Computed values

## (31-2)-oriented B2KO6Sb surface in Cc
DFT-r2SCAN results
γ_surf: 0.9 J/m²

## B20 ruthenium monosilicide
DFT-HSE06 results
volume per atom: 13 Å^3/atom